With r²SCAN+D3(BJ), we obtain for monoclinic C$_{9}$H$_{10}$P$_{2}$ in P2$_{1}$ a formation energy of 0.1 eV atom⁻¹. Calculations on rhombohedral VPbO$_{2}$ in R$\bar{3}$m with HSE06 yield a formation energy of -1.8 eV atom⁻¹. Calculations on trigonal MoVGaC in P$\bar{3}$m1 with PET-OMat-S (machine-learned potential) yield a formation energy of -0.3 eV atom⁻¹. Calculations on trigonal Mn$_{5}$W$_{4}$ in P$\bar{3}$m1 with PET-OMat-S (machine-learned potential) yield a formation energy of 0.1 eV atom⁻¹. Calculations on tetragonal Sr$_{2}$HgGe in P4/mmm (ordered P4/mmm structure with 67% unlike-atom pairs) with PBEsol yield a formation energy of -0.5 eV atom⁻¹. With HSE06, we obtain for Au5Cu3 in I4mm a formation energy of 0.0 eV atom⁻¹. With LDA, we obtain for orthorhombic Ca$_{4}$O$_{2}$TeSe in Amm2 (remark: doubtful: it includes the strain energy of another functional's geometry) a formation energy of -2.5 eV atom⁻¹. With BEEF-vdW, we obtain for rhombohedral Pb$_{2}$CdSnSe$_{4}$ in R$\bar{3}$m a formation energy of -0.5 eV atom⁻¹. With MACE-MPA-0 (machine-learned potential), we obtain for Ba2SnBi2 in Immm a formation energy of -0.7 eV atom⁻¹. With RPA@r²SCAN, we obtain for tetragonal MgPt$_{2}$Al in P4/mmm a formation energy of -1.0 eV atom⁻¹. With PBEsol, we obtain for tetragonal CdZnTiSe$_{4}$ in I$\bar{4}$ a formation energy of -0.7 eV atom⁻¹. Calculations on trigonal PbCd$_{2}$Se$_{2}$Te in P3m1 with MACE-MPA-0 (machine-learned potential) yield a formation energy of -0.4 eV atom⁻¹. Calculations on trigonal Zn$_{3}$SSe$_{2}$ in P3m1 with PBEsol yield a formation energy of -0.7 eV atom⁻¹. With r²SCAN+rVV10, we obtain for YFe2Ge2 in I4/mmm a formation energy of -0.5 eV atom⁻¹. Calculations on tetragonal Mn$_{2}$PtIn$_{3}$ in P4/mmm with r2SCAN yield a formation energy of -0.1 eV atom⁻¹. With r2SCAN, we obtain for orthorhombic PtCu in Pmmn a formation energy of -0.1 eV atom⁻¹. Calculations on hexagonal HgMoF$_{6}$ in P6$_{3}$/mmc with TM (remark: doubtful: it includes the strain energy of another functional's geometry) yield a formation energy of -2.1 eV atom⁻¹. Calculations on rhombohedral lithium aluminum disulfide in R$\bar{3}$m with WC (remark: doubtful: it includes the strain energy of another functional's geometry) yield a formation energy of -1.2 eV atom⁻¹. Calculations on triclinic C$_{18}$H$_{4}$Cl$_{4}$N$_{4}$S$_{4}$ in P$\bar{1}$ with r²SCAN+D4+SOC (remark: doubtful: it includes the strain energy of another functional's geometry) yield a formation energy of 0.0 eV atom⁻¹. Calculations on orthorhombic SrZnSn$_{2}$ in Cmcm with PBEsol yield a formation energy of -0.4 eV atom⁻¹. Calculations on tetragonal P$_{2}$O$_{2}$Se in I4/mmm with vdW-DF-cx yield a formation energy of -0.4 eV atom⁻¹. With LDA, we obtain for NiAgAl3 in Cm (remark: doubtful: it includes the strain energy of another functional's geometry) a formation energy of -0.2 eV atom⁻¹. With HSE06, we obtain for tetragonal Li$_{2}$CuPS$_{4}$ in I$\bar{4}$2m (remark: doubtful: it includes the strain energy of another functional's geometry) a formation energy of -0.8 eV atom⁻¹. Calculations on hexagonal SnGe in P6$_{3}$/mmc with PET-OMAD-S (machine-learned potential) yield a formation energy of 0.1 eV atom⁻¹.